DFT results

- interstitial H near the interface of SiO2 on relaxed Si0.25Ge0.75(001), 5.7 Å into the amorphous SiO2 from interface 2, bonded to 1 O at charge +1, bonded to 1 Si at charge -1: r2SCAN meta-GGA (remark: one site in one model; one charge is only metastable; the same calculation in HSE06 missed its lab check) ε(+1/0) − E_VBM, Si₀.₂₅Ge₀.₇₅ 0.49 eV